Formula  Case  Theory  EA [eV]
Cl2HfN2Sn  2D sheet  LAK  5.16